vdW-DF-C09 run on monoclinic HfSe6TiV [Cm, #8], [010] axis strained uniaxially by +3% finished: net moment = 0.13 μB per atom